Calculations on orthorhombic Sc3Ni4P4 (space group Immm, no. 71) with r²SCAN yield an EFG tensor eigenvalue Vzz for Ni of 1.16 ×10²¹ V/m², an EFG asymmetry parameter η at the Ni site of 0.51, a Ni quadrupolar coupling constant CQ (absolute value) of 4.54 MHz and a highest nuclear quadrupole resonance frequency of nickel of 2.36 MHz.